transition-state theory on rev-vdW-DF2//r²SCAN+rVV10 predicts that the reaction O-HfBr3* + H2S → O-HfBr2(SH)* + HBr (co-reactant's ligand exchange; following O-H* + HfBr4 → O-HfBr3* + HBr; the grafted Hf is bonded to one O and one OH of the surface) on α-cristobalite SiO2(101) with 4.9 single silanols per nm² (1.63 nm² cell) (remark: r2SCAN+rVV10 missed its lab check on barriers; the products lie above the transition state) has a lg(k/s⁻¹), adsorbed state → TS, at 300 °C of 4.8 and a lg(k/s⁻¹), adsorbed state → TS, at 400 °C of 5.8.
transition-state theory on HSE06-D3(BJ)//r²SCAN+rVV10 gives the etch step (*Si)(*SiH)2Si(OH) + H2O(g) + H2O(g) → (*SiH)2Si(OH)2 + *SiH + H2O(g) (H2O breaking the Si-Si back bond, with a second H2O as the proton's relay) on Si(110) with a monolayer of H (one on each outermost Si atom) (1.25 nm² supercell) (remark: r2SCAN+rVV10 missed its lab check on barriers; a higher saddle may lie on the way) a log₁₀[k(25 °C)/s⁻¹] for reaction from the adsorbed complex of -16.9, a log₁₀[k(250 °C)/s⁻¹] for reaction from the adsorbed complex of -5.1 and a log₁₀[k(600 °C)/s⁻¹] for reaction from the adsorbed complex of 1.1.
transition-state theory on ωB97M-V//r²SCAN+rVV10 with a CCSD(T) cluster correction predicts that the reaction GeH2(g) + H* → GeH3* (insertion in a surface bond) at a surface Ge atom next to Si on H-terminated Si(001)-(2×1) (surface cell area 2.36 nm²) (remark: not checked against measurements) has a lg(k/s⁻¹), adsorbed state → TS, at 400 °C of 11.6, a lg(k/s⁻¹), adsorbed state → TS, at 600 °C of 12.1 and a lg(k/s⁻¹), adsorbed state → TS, at 800 °C of 12.4.